We ran PBE on the point defect V<sub>Ti</sub><sup>0</sup> (14-fold site) in Ti<sub>6</sub>BSi<sub>2</sub> (P-62m, #189) (27-atom supercell) and found that its density of electronic states g(E) within roughly 0.4 eV on either side of the Fermi level is 0.902 states/eV per atom.
We ran LDA on InBAl<sub>2</sub>Sb<sub>4</sub> (Pmm2, #25) and found that its density of electronic states g(E) within roughly 0.4 eV on either side of the Fermi level is 0.059 states/eV per atom.
When cementite-type Pd<sub>3</sub>P is calculated with r2SCAN, the density of electronic states g(E) within roughly 0.4 eV on either side of the Fermi level is 0.355 states/eV per atom.
We ran PBE on B substituting for C in NbWAlC (P-6m2) (1 in 8) and found that its density of electronic states g(E) within roughly 0.4 eV on either side of the Fermi level is 0.433 states/eV per atom.
When the point defect Ge<sub>Si</sub> (site 1 of 4) in NbZrTi<sub>2</sub>Si<sub>4</sub> (Pm, #6) (25% Ge substitution) is calculated with revPBE, the density of electronic states g(E) within roughly 0.4 eV on either side of the Fermi level is 0.440 states/eV per atom.
We ran GFN1-xTB (tight binding) on SnGe7C4 (P3m1) and found that its density of electronic states g(E) within roughly 0.4 eV on either side of the Fermi level is 0.104 states/eV per atom.
We ran PBEsol on PtPdNi<sub>2</sub>Ge<sub>4</sub> (Pm, #6) and found that its density of electronic states g(E) within roughly 0.4 eV on either side of the Fermi level is 0.341 states/eV per atom.
We ran r²SCAN+rVV10 on the point defect Ti<sub>Zr</sub> in zirconium tribromide (ZrBr<sub>3</sub>) (P6<sub>3</sub>/mcm, #193) (25% Ti substitution) and found that its density of electronic states g(E) within roughly 0.4 eV on either side of the Fermi level is 0.262 states/eV per atom and its spin polarization near the Fermi level is 57.89 %.